Q: What does r²SCAN give for Ba2Pt2H (#59)?
A: The density is 8.21 g/cm³, the energy above competing phases is 29 meV/atom, the cohesive energy is 4.35 eV/atom and the states at Fermi level is 0.34 per eV per atom.